Computed values

We ran DFT (PBEsol) on WCoCuAl (space group #99) and found that its polycrystalline shear wave velocity is 2.893 km/s and its Θ_D (elastic) is 414.7 K.
When CuAu3F8 (space group C2/m) is calculated with rVV10 (remark: doubtful: two programs disagree under rVV10), the maximum atom-resolved spin moment is 0.553 Bohr magnetons and the alloy formation enthalpy from the Cmce parent compounds AuF2 and CuF2 is -1.406 meV/atom.